* (11-20)-oriented LiBa2CuP2 surface (P-6m2), 4.3 Å film: DFT-PBEsol ionization energy 2.17 eV
* (0 0 1)-oriented hafnium(IV) sulfide surface (Fd-3m), 5.1 Å film: DFT (LDA) electron affinity 4.77 eV
* Sr2AuAl (R3m): hybrid DFT (HSE06) density of states within about 0.2 eV of the Fermi level 0.710 states/eV per atom
* Ti2Sn2S5Se3 (Cm), arsenic replacing sulfur (site 3 of 4), 1 in 10: hybrid DFT (HSE06) (remark: doubtful: it includes the strain energy of another functional's geometry) substitution energy 1.82 eV